[DFT-PBEsol] α-cristobalite SiO2(101) with a single-silanol density of 4.9 nm⁻², band of the symmetric Hf-O stretch of O bonded to C and Hf (mixed with the O-C stretch of CH3 bonded to O; one mode per cell) at the reacting site before the step O-Hf(OMe)3* + H2O → O-Hf(OH)(OMe)2* + MeOH (earlier: Hf(OMe)4 monomer binds at O-H and loses OMe as MeOH), A_cell = 1.6 nm² (remark: such values missed their lab check in r2SCAN+rVV10; less sure, as it couples to atoms that were held): harmonic wavenumber = 500 cm-1